First-principles data

| formula | symmetry | expt. | method | calculated band gap Eg [eV] |
|---|---|---|---|---|
| germanium disulfide (GeS2) | #122 | GeS2 (amorphous): optical gap 3.2 eV (298 K, approximate) | HSE06 | 3.7 |
| fluorite-type magnesium hydride | - | - | HSE06 | 0.0 |
| LiInS2 | R-3m | LiInS2 (Pna21): band gap 3.56 eV (298 K) | G0W0 with spin-orbit coupling | 3.0 |
| CsCuAl3Si | #129 | - | r²SCAN+rVV10 | 0.0 |